DFT results

When Al on In's site in zinc-blende InP (F-43m) (neutral) is calculated with DFT-HSE06, the distance between Al and its 4 nearest P neighbours is 2.41 Å and the stretching force constant between aluminum and each of its 4 nearest phosphorus atoms is 5.2 eV/Å².